Calculated properties

Formula & Case & Theory & Remark & Intrinsic-atomic-orbital (IAO) charge of Zr (ground state) [e] \\
\hline
amorphous ZrO2 on an amorphous Al2O3 substrate & Zr atom (bonded to 5 O at 1.97 to 2.26 Å and 1 H at 1.97 Å; bonded to the added H; 0.9 Å into the amorphous ZrO2 from the interface) at interstitial H (charge -1; 0.1 Å into the amorphous Al2O3 from the interface) in a stack & HSE06 & one small model of the interface & 1.54 \\